Calculated properties

Crystal  Symmetry  Functional  Result
TiCuGa2  P4/mmm  r2SCAN meta-GGA  titanium 3d occupation number per atom 3.1; mean energy of the filled titanium 3d states measured from the Fermi level -1.75 eV; copper 3d occupation number per atom 9.7; mean energy of the filled copper 3d states measured from the Fermi level -3.25 eV; gallium 4s occupation number per atom 1.1; mean energy of the filled gallium 4s states measured from the Fermi level -6.87 eV
Ag2MgGaF7 weberite  -  r2SCAN meta-GGA  silver 4d occupation number per atom 10; Ag 4d-band center vs. VBM (occupied states) -0.88 eV; gallium 4s occupation number per atom 0.4; Ga 4s-band center vs. VBM (occupied states) -7.52 eV; gallium 4p occupation number per atom 0.6; Ga 4p-band center vs. VBM (occupied states) -5.53 eV
Ta2GeB  P6_3/mmc  r2SCAN meta-GGA  boron 2p occupation number per atom 2.6; mean energy of the filled boron 2p states measured from the Fermi level -3.42 eV
RbAgThCl6  P-31c  r2SCAN+rVV10  rubidium 4p occupation number per atom 6.0; Rb 4p-band center vs. VBM (occupied states) -9.30 eV; silver 4d occupation number per atom 9.9; Ag 4d-band center vs. VBM (occupied states) -1.40 eV; thorium 6d occupation number per atom 2.0; thorium 5f occupation number per atom 0.6
C16H18O3  P2_1  r2SCAN+rVV10  carbon 2p occupation number per atom 2.8; C 2p-band center vs. VBM (occupied states) -4.87 eV; hydrogen 1s occupation number per atom 0.7; H 1s-band center vs. VBM (occupied states) -5.25 eV; oxygen 2p occupation number per atom 4.5; O 2p-band center vs. VBM (occupied states) -3.88 eV
MnRh14Zn  Amm2  r2SCAN meta-GGA  manganese 3d occupation number per atom 5.5; mean energy of the filled manganese 3d states measured from the Fermi level -2.95 eV; rhodium 4d occupation number per atom 8.2; mean energy of the filled rhodium 4d states measured from the Fermi level -3.02 eV; zinc 3d occupation number per atom 10; mean energy of the filled zinc 3d states measured from the Fermi level -7.20 eV
V5Ge2Si  I4/mcm  r2SCAN meta-GGA  silicon 3p occupation number per atom 3.1; mean energy of the filled silicon 3p states measured from the Fermi level -4.37 eV
ZrSn(BO3)2  R-3  r2SCAN meta-GGA  zirconium 4d occupation number per atom 1.7; Zr 4d-band center vs. VBM (occupied states) -4.70 eV; tin 5s occupation number per atom 1.9; Sn 5s-band center vs. VBM (occupied states) -3.70 eV; tin 5p occupation number per atom 0.8; Sn 5p-band center vs. VBM (occupied states) -4.06 eV
LaNiCuAs2  I-4m2  r2SCAN meta-GGA  lanthanum 5d occupation number per atom 2.2; lanthanum 4f occupation number per atom 0.2; mean energy of the filled lanthanum 4f states measured from the Fermi level -1.88 eV; nickel 3d occupation number per atom 8.9; mean energy of the filled nickel 3d states measured from the Fermi level -1.91 eV; copper 3d occupation number per atom 9.7
SrSeO3  P1  r2SCAN meta-GGA  selenium 4p occupation number per atom 2.1; Se 4p-band center vs. VBM (occupied states) -4.50 eV; oxygen 2p occupation number per atom 5.0; O 2p-band center vs. VBM (occupied states) -2.22 eV
InTe  P4/m  r2SCAN+rVV10  indium 5s occupation number per atom 1.3; mean energy of the filled indium 5s states measured from the Fermi level -5.39 eV; indium 5p occupation number per atom 1.7; tellurium 5s occupation number per atom 1.7; mean energy of the filled tellurium 5s states measured from the Fermi level -11.63 eV; tellurium 5p occupation number per atom 4.2
RhPt6Ag  P4/mmm  r2SCAN meta-GGA  rhodium 4d occupation number per atom 8.1; mean energy of the filled rhodium 4d states measured from the Fermi level -2.83 eV; platinum 5d occupation number per atom 9.0; mean energy of the filled platinum 5d states measured from the Fermi level -3.30 eV; silver 4d occupation number per atom 9.8; mean energy of the filled silver 4d states measured from the Fermi level -4.44 eV
Rh2Pt4Cu3  C2/m  r2SCAN meta-GGA  rhodium 4d occupation number per atom 8.3; mean energy of the filled rhodium 4d states measured from the Fermi level -2.59 eV; platinum 5d occupation number per atom 9.0; mean energy of the filled platinum 5d states measured from the Fermi level -3.42 eV; copper 3d occupation number per atom 9.7; mean energy of the filled copper 3d states measured from the Fermi level -2.46 eV
Pd3AuBi8  R-3  r2SCAN+rVV10  bismuth 6p occupation number per atom 3.1; mean energy of the filled bismuth 6p states measured from the Fermi level -2.88 eV
K3Ir2H9  P6_3/mmc  r2SCAN meta-GGA  potassium 3p occupation number per atom 6.0; K 3p-band center vs. VBM (occupied states) -12.97 eV; iridium 5d occupation number per atom 8.1; Ir 5d-band center vs. VBM (occupied states) -1.75 eV; hydrogen 1s occupation number per atom 1.2; H 1s-band center vs. VBM (occupied states) -3.20 eV
Sr4Ag9In13  P-6m2  r2SCAN meta-GGA  silver 4d occupation number per atom 9.8; mean energy of the filled silver 4d states measured from the Fermi level -5.24 eV; indium 5s occupation number per atom 1.3; mean energy of the filled indium 5s states measured from the Fermi level -5.40 eV; indium 5p occupation number per atom 2.4; mean energy of the filled indium 5p states measured from the Fermi level -2.73 eV